Simulation summary

When orthorhombic Ni₂CuAl (Pmmm) is calculated with DFT (PBEsol), the compression modulus is 184 GPa.
We ran DFT (PBEsol) on Y4PdCu2Zn (R-3m) and found that its compression modulus is 80 GPa.